DFT results

| formula | case | method | remark | ΔE_elec (quartet − doublet) [eV] |
|---|---|---|---|---|
| gaseous Ni(OH)(hfac)⁺ | doublet, cation of: (hexafluoroacetylacetonato)(hydroxo)nickel | PBE0-D3(BJ)//ωB97X-D3(BJ) | a ground state's spin is unsure | 0.05 |
| gaseous MnCp(CO)2(NH3)⁻ | doublet, in loosely held pieces, anion of: amminedicarbonyl(cyclopentadienyl)manganese | ωB97M-V//ωB97X-D3(BJ) | the quartet is spin-contaminated, so the true gap may differ much | 0.70 |
| gaseous Cr(CO)4(SMe2)⁺ | doublet, cation of: tetracarbonyl(dimethyl sulfide)chromium | PBE0-D3(BJ)//ωB97X-D3(BJ) | a ground state's spin is unsure | 0.01 |
| gaseous Cr(CO)4(PF3)⁺ | doublet, cation of: tetracarbonyl(trifluorophosphine)chromium | ωB97M-V//ωB97X-D3(BJ) | a ground state's spin is unsure | -0.02 |